Computed values

- ScAuIn (P-62c): r2SCAN meta-GGA magnetic moment 0.0 μ_B/atom
- AgPd3S4 (Pm-3n): r2SCAN meta-GGA (remark: the magnetic order is undecided) magnetic moment 0.0 μ_B/atom
- ordered Mg0.25Cd0.5Zn0.25Te0.9375S0.0625 (P1): HSEsol magnetic moment 0.0 μ_B/atom
- BiScO3 (R3c): r2SCAN+rVV10 magnetic moment 0.0 μ_B/atom
- Fe5Co6Al (Immm): r2SCAN meta-GGA magnetic moment 2.1 μ_B/atom
- Th3Ge2 (P4/mbm): r2SCAN meta-GGA magnetic moment 0.0 μ_B/atom
- ordered Ba0.5Ca0.5O2 (P-1): r2SCAN meta-GGA magnetic moment 0.0 μ_B/atom
- Hf23TiN12 (Pmm2): r2SCAN meta-GGA magnetic moment 0.0 μ_B/atom
- ordered Zr0.5Ti0.5S3 (Pm): r2SCAN+rVV10 magnetic moment 0.0 μ_B/atom
- SmBiTe3 (R3m): r2SCAN+rVV10 (remark: 4f moments left out) magnetic moment 0.0 μ_B/atom
- Mg32Si15Bi (Im-3m): r2SCANh magnetic moment 0.0 μ_B/atom
- SmPd2Si (Pnma): r2SCAN meta-GGA (remark: 4f moments left out) magnetic moment 0.0 μ_B/atom